Hg<sub>3</sub>CdS<sub>2</sub>Te<sub>2</sub> (R3m, No. 160); r2SCAN; formation energy: -0.26 eV per atom
Li<sub>2</sub>KF<sub>3</sub>(100) (I4/mmm, No. 139), 7.5 Å film; r2SCAN; surface energy: 0.50 J/m²
Ba3Nb2CrO9 (P-3m1); PBEsol; density of states within about 0.4 eV of the Fermi level: 0.139 states/eV per atom; spin polarisation near the Fermi level: -67.90 %; highest zone-centre vibration of the computed cell: 683.6 cm⁻¹; largest spin moment on one atom: 2.100 μB
Si<sub>2</sub>Te, 2D form; HSE06; ionization energy: 4.43 eV
TlCdSbBr6 (P312); r2SCAN+rVV10; volume: 34.7 Å³ per atom
Ga<sub>3</sub>Au<sub>4</sub>La (P4/mmm, No. 123), Pb replacing Ga (5-fold site), 1 in 12; PBEsol; density of states within about 0.4 eV of the Fermi level: 0.434 states/eV per atom
PtZr<sub>2</sub>Ge(010) (P2<sub>1</sub>/m, No. 11), 7.8 Å film; PBEsol; surface energy: 1.92 J/m²
GaAl<sub>3</sub>Bi<sub>4</sub>O<sub>12</sub> (P2, No. 3); PBEsol; hole mass (harmonic mean over directions): 1.222 m_e; energy of mixing from BiGaO3 and BiAlO3 in the Pcca structure: 1.601 meV/atom
dolomite-type MgSrC<sub>2</sub>O<sub>6</sub>, Si replacing C, 1 in 8; evGW0@PBEsol; calculated widest gap near the Fermi level: 7.701 eV; calculated gap between filled and empty levels: 7.701 eV
CrMoW (P4/nmm, No. 129); r2SCAN; formation energy: 0.16 eV per atom
Mg<sub>5</sub>Si<sub>3</sub> (I4/mcm, No. 140), Pb replacing Mg (5-fold site), 1 in 40; LDA (remark: doubtful: it includes the strain energy of another functional's geometry); substitution energy: 0.32 eV
Cu<sub>3</sub>Zr(0001) (P6<sub>3</sub>/mmc, No. 194), 6.3 Å film; HISS; density of states within about 0.2 eV of the Fermi level: 0.752 states/eV per atom
Nb<sub>3</sub>TeCl<sub>7</sub> (P-3m1, No. 164), 2D form, 2 layers; HSE06+D3(BJ); calculated band gap: 1.61 eV
SnIn<sub>6</sub> (R-3, No. 148); HSE06; calculated band gap: 0.00 eV
RuBe<sub>2</sub>(10-10) (P6<sub>3</sub>/mmc, No. 194), 7.5 Å film; HSE06; density of states within about 0.2 eV of the Fermi level: 0.396 states/eV per atom
IrFe<sub>2</sub>Zr<sub>3</sub>(110) (P4/mmm, No. 123), 9.0 Å film; HISS; density of states within about 0.2 eV of the Fermi level: 0.373 states/eV per atom; spin polarisation near the Fermi level: 32.77 %; largest spin moment on one atom: 2.883 μB
SnRa<sub>2</sub> (Fm-3m, No. 225); PET-MAD-S 1.6 (machine-learned potential); lowest optical phonon at the zone centre (negative if imaginary): 57.81 cm⁻¹
Sr2MnWO6 (P21/c), neutral O vacancy (site 1 of 3), 40-atom cell; r2SCAN+rVV10 (remark: not the ground state); net spin moment of the cell: 18 μB; largest spin moment on one atom: 4.234 μB
CdZn2Te3 (P3m1), Br substituting for Te (site 1 of 6), 1 in 18; r2SCAN; lattice constant a: 4.442 Å; lattice constant c: 21.77 Å; mean distance from the doped site to its 4 nearest neighbours: 2.796 Å; change in volume per atom: 0.948 %
MgCo2P2 (I4/mmm); HSEsol; density of states within about 0.4 eV of the Fermi level: 0.354 states/eV per atom
SnIn<sub>2</sub>Au<sub>3</sub>(010) (P2<sub>1</sub>/m, No. 11), 3.8 Å film; HSE06 (remark: doubtful: it includes the strain energy of another functional's geometry); surface energy: 0.54 J/m²
CsVCl6 (C2/m), (010) surface, 10.3 Å film; HSE03; calculated band gap: 1.68 eV
Al<sub>6</sub>Ir<sub>5</sub>(001) (Immm, No. 71), 6.3 Å film; r2SCAN+rVV10; density of states within about 0.2 eV of the Fermi level: 0.342 states/eV per atom
ZnCuPdLa (R3m, No. 160); r2SCAN; lattice constant a: 4.359 Å; lattice constant c: 14.62 Å
ordered InAs<sub>0.8</sub>Sb<sub>0.2</sub> (Cm, No. 8), neutral In interstitial, 30-atom cell; PBEsol; calculated gap between filled and empty levels: 0.000 eV
GaPtBa(100) (P4/nmm, No. 129), 11.6 Å film; r2SCAN; surface energy: 0.67 J/m²
Hf5Te4 (I4/m), (110) surface, 15.0 Å film; r2SCAN+rVV10; density of states within about 0.2 eV of the Fermi level: 0.506 states/eV per atom
CdZnHg2Se3Te (Cm); HSE06; calculated band gap: 0.68 eV
Hf2Nb3TiC6 (C2/m), (100) surface, 4.8 Å film; vdW-DF-C09; work function: 3.45 eV
Zn<sub>2</sub>GeTe<sub>4</sub> (I-42m, No. 121), neutral Te-site vacancy, 35-atom cell; HSE06; calculated widest gap near the Fermi level: 1.273 eV; calculated gap between filled and empty levels: 1.273 eV
RuSn<sub>4</sub>P<sub>4</sub> (P1, No. 1); MS-PBEl (remark: doubtful); hole mass (harmonic mean over directions): 0.857 m_e
Co<sub>6</sub>Ti<sub>7</sub>(10-11) (R-3m, No. 166), 12.5 Å film; PBEsol; work function: 3.91 eV